{"compound": "LaAg2Sn2", "space_group": "I4/mmm", "system": "(100) surface, 4.5 Å film", "method": "DFT (PBEsol)", "work function [eV]": 4.08}
{"compound": "pyrite-type GeN2(110)", "space_group": "Pa-3", "system": "8.3 Å slab", "method": "DFT (PBEsol)", "work function [eV]": 5.04}